DFT-r2SCAN run on CaGe(PO4)2 (space group C2/c) finished: formation energy = -2.52 eV/atom
r2SCAN+rVV10 run on Li2ZnSiS4 (101) (space group No. 82) finished: surface energy = 0.69 J/m2